Calculated properties

| Formula | Space group | Functional | Result |
|---|---|---|---|
| Cu₂HgI₅ | P1 | r2SCAN+rVV10 | nearest neighbours (Cu–I) 2.54 Å; nearest neighbours (Hg–I) 2.70 Å |
| CsLiCoBr4 | P21/m | r2SCAN+U+rVV10 | hole mass (along b) 0.63 m_e; hole mass (along a) 17 m_e |
| C₁₁H₁₈O₃ | P2₁ | r2SCAN+rVV10 | volume 8.3 Å³ per atom |
| LiMnO(AsO₄) | P1̄ | r2SCAN+U | nearest neighbours (As–O) 1.69 Å; nearest neighbours (Mn–O) 1.83 Å; nearest neighbours (Li–O) 1.95 Å |
| wittichenite BiCu₃S₃ | - | r2SCAN | elastic constant (C44) 23.6 GPa; elastic constant (C55) 23.9 GPa; elastic constant (C66) 12.0 GPa |
| YFe2B2 | P-1 | r2SCAN | nearest neighbours (B–B) 1.76 Å; nearest neighbours (Fe–B) 2.04 Å; nearest neighbours (Y–B) 2.68 Å |
| C24H32N6NiO12 | P-1 | r2SCAN+rVV10 | nearest neighbours (H–O) 1.02 Å; nearest neighbours (N–H) 1.02 Å; nearest neighbours (H–C) 1.08 Å; nearest neighbours (C–O) 1.22 Å; nearest neighbours (N–C) 1.33 Å; nearest neighbours (C–C) 1.36 Å |
| AlTaO4 | Pbcn | r2SCAN | electrons per atom (filled shells, Al 3p) 0.6; band centre from the valence band top (filled shells, Al 3p) -4.17 eV; electrons per atom (filled shells, Ta 5d) 2.3; band centre from the valence band top (filled shells, Ta 5d) -3.92 eV; electrons per atom (filled shells, O 2p) 5.0; band centre from the valence band top (filled shells, O 2p) -2.66 eV |